First-principles data

PBE0-D3(BJ)//ωB97X-D3(BJ) gives the gas-phase dissociative ionization e⁻ + MgCp2(OH2) → MgCp2⁺ + H2O + 2 e⁻ (remark: not checked against measurements) a thermochemical onset at 0 K of 8.02 eV.

TASK on r2SCAN geometries predicts that MgZnO₂:Nb (space group Pmc2₁) with Nb substituting 6.25% of Zn, [Nb_Zn] = 1.3×10²¹ cm⁻³ (ordered alloy, neutral dopants in a periodic supercell, undoped r2SCAN lattice parameters, without SOC) (remark: not checked against measurements) has a mean energy of the majority-spin Nb d level in the conduction band relative to the VBM of 5.55 eV, a bottom of the majority-spin niobium d band within the conduction band above the valence-band edge of 5.31 eV, an upper band edge of the majority-channel Nb d states in the conduction band relative to the VBM of 6.16 eV, a filling of the majority-spin Nb d level in the conduction band of 0.0 % and a localization on Nb of the majority-spin Nb d level in the CB of 59 %.

G0W0@ωB97X-D3(BJ)//ωB97X-D3(BJ) predicts that gaseous MoOClBr (name: bromochlorooxomolybdenum) (remark: not checked against measurements) has a binding energy of occupied level 13, counted from the highest, with levels of like energy grouped of 24.1 eV, a binding energy of occupied level 14, counted from the highest, with levels of like energy grouped of 24.9 eV and a binding energy of occupied level 15, counted from the highest, with levels of like energy grouped of 29.1 eV.

BEEF-vdW on rev-vdW-DF2 geometries gives an ordered monolayer of the phosphonic acid C10H6F17O3P (R-PO(OH)2 → RPO3H* + ½ H2, R = 1H,1H,2H,2H-perfluorodecyl) on clean rhenium (0001) surface (remark: not checked against measurements; a small difference, which magnifies errors) a reaction energy ΔE_r per molecule inserted into the monolayer (from 2.54 to 3.05 molecules/nm², negative if downhill) of -3.0 eV and a reaction energy ΔE_r per molecule inserted into the monolayer (from 3.05 to 3.81 molecules/nm², negative if downhill) of -2.0 eV.

r2SCAN on HSE06 geometries predicts that the Zr_In–V_In complex in bixbyite In₂O₃ (charge -1, spin 1/2, on the In site with 6 O at a mean 2.18 Å and the In site with 6 O at a mean 2.19 Å, about C1 symmetry, nucleus: In with 6 O at 2.06 to 2.30 Å, 2.3 Å from the atom with the most spin) (remark: this charge is never the stable one) has a NQCC of ¹¹⁵In of 109 MHz and a net unpaired spin inside the atomic Voronoi polyhedron of -0.006 electrons.

r2SCAN-D4/SMD//B3LYP-D4 predicts that the breaking of the Sn-O bond in a cluster model of SnO₂, Sn(OH)₂F-OSn(OH)₃, on reaction with HCl in the aqueous phase (reactants plus 3 explicit H2O, preformed etchant complex conc. 1 M, incoming group attaches to the metal first) (remark: this method missed its lab check; the change with temperature is unreliable; the metal has fewer neighbors than in many solids, so may react far more easily than its film; the metal may hold too few waters; ωB97M-V's barriers on metals are below measured ones; forms with a further bridge, which can be much lower, were left out) has a decadic logarithm of the Eyring–Polanyi rate per bond in s⁻¹ at 80 °C with the pre-formed etchant complex at 1 mol dm⁻³ of 5.6.

HSE06 ΔSCF on r2SCAN geometries predicts that silicon-site magnesium neighboring silicon-site vanadium in 4H-SiC (P6₃mc, no. 186) (4H polytype, charge -1, on the Si site with 4 C at 1.88 to 1.89 Å and the Si site with 4 C at 1.89 to 1.90 Å, atom: V with 4 C at 1.82 to 1.96 Å, part of the defect) (remark: such values missed their lab check, which had only other elements) has a core-level V 2p binding-energy shift relative to vanadium (V, not a vacancy) on Si's site at charge +1 of -1.15 eV.

r2SCAN-D4/SMD//B3LYP-D4 gives the aqueous cleavage of the B-O bond of BF2-OSi(OH)3 (a cluster model of borosilicate glass) by two HF (3 further explicit waters, etchant at 1 mol/L, its parts already together, associative path) (remark: this method missed its lab check; rough, as its top isn't a saddle) an effective activation Gibbs energy at 25 °C (maximum rise above the lowest preceding minimum, reactants included) of 82.4 kJ/mol and a decadic logarithm of the Eyring–Polanyi rate per bond in s⁻¹ at 25 °C with the pre-formed etchant complex at 1 mol dm⁻³ of -1.6.

r2SCAN meta-GGA predicts that an O atom (bonded to 4 In; 3.16 Å from the defect) at interstitial H (charge -1; as H on metal; nearest metals In at 2.0 Å, In at 2.0 Å, Ga at 3.0 Å, Ga at 3.2 Å and In at 3.5 Å) in a-InGaO (In:Ga = 2:1) (remark: such values missed their lab check; a learned potential made the glass; usually not the lowest form at this charge; includes a lasting rearrangement of the glass) has a ¹⁷O quadrupole coupling C_Q (eQV_zz/h) of 1.98 MHz and an EFG asymmetry parameter η of 0.79.

r2SCAN+rVV10 gives the removal of one surface atom as CCl2(g) on diamond(111), with one H on each top C atom, after replacing 9.1 H per nm² by Cl (0.88 nm² cell) (remark: not checked against measurements; an upper bound) a minimum removal energy over the sites sampled, any ligands coming from the surface of 7.28 eV.

r2SCAN+rVV10 on rescaled rev-vdW-DF2 geometries predicts that Ir in place of one Pd atom 1.9 Å below the Pd(100) surface (remark: the same calculation in rev-vdW-DF2 missed its lab check on pure metals) has a formation energy of substitutional Ir on the Pd site (referenced to the elemental solids) of 0.39 eV and a segregation energy ΔE_seg referenced to a like site 3.9 Å beneath the surface (negative values favour this site) of 0.04 eV.

r2SCAN ΔSCF predicts that the C_O–Ta_Hf complex in monoclinic HfO₂ (P2₁/c, no. 14) (charge -1, on the O site with 4 Hf at 2.14 to 2.25 Å, atom: C with 1 Ta at 1.96 Å and 3 Hf at 2.17 to 2.22 Å, part of the defect) (remark: such values missed their lab check) has a C 1s XPS chemical shift vs. interstitial C (q = +4) of -11.65 eV, an initial-state contribution to the C 1s core-level shift relative to interstitial C in charge state +4 of -10.15 eV and a final-state contribution to the C 1s core-level shift relative to interstitial C in charge state +4 of -1.50 eV.